{"compound": "Pt2Pd3Ni3", "space_group": "Pmmm", "system": "constrained to the Fe2Pd3Ni3 lattice", "method": "PBEsol", "density of states N(E) averaged over approximately EF ± 0.2 eV [states/eV per atom]": 1.510, "spin polarization near the Fermi level [%]": -45.36, "VRH shear modulus G [GPa]": 107.5, "Young's modulus (Voigt–Reuss–Hill average) [GPa]": 289.7, "maximum local spin moment [μ_B]": 0.699, "Poisson's ratio (Hill)": 0.347}